Computed values

- PtGe2 (Pa-3): DFT-r2SCAN formation energy from the elements -0.2 eV/atom
- B1 Na1 O4 Si1 (#9): DFT-HSE06 calculated direct gap E_g^dir 7.22 eV
- Bi7As9O24 (P1): r2SCANh formation energy from the elements -1.3 eV/atom
- Co4 Cr1 Fe3 (#166): DFT-r2SCAN square root of the Fermi-surface average of v_F² 2.47 10⁵ m/s, plasma energy along the a direction 1.67 eV, intraband plasma frequency for b-axis polarisation 1.67 eV, ω_p,c 1.75 eV
- Ru4 Sc3 W1 (#123), (110) surface plane: DFT-r2SCAN specific surface energy 2.4 J/m2
- Ge1 Ir1 Pd2 Te2 (#62): DFT-r2SCAN K_0 121 GPa
- Ca9 O12 Sc2 (#63): DFT-HSE06 calculated bandgap 5.0 eV
- Ag1 O40 Sc15 Se8 (#1): DFT-r2SCAN formation energy from the elements -2.6 eV/atom
- Na1 O12 Pb3 Sn1 V3 (#147), (0001) surface plane: DFT-r2SCAN valence band maximum below the vacuum level 6.2 eV
- Hf3 N5 Rb1 Ti1 (#166): DFT-r2SCAN K_0 177 GPa
- Pt6 Rh29 Ta5 (#187): DFT-PBEsol mass density 14.87 g/cc, energy relative to competing phases 57 meV per atom, electronic density of states at the Fermi level N(E_F) 1.10 per eV per atom
- N6 Ti2 W3 (#193): DFT-r2SCAN maximum local moment m_max 0.53 μB, saturation magnetic polarisation J_s 0.00 T, magnitude of the spin polarisation P at the Fermi energy 0.00 %, energy by which FM order is favored over the best competing order -10 meV per magnetic atom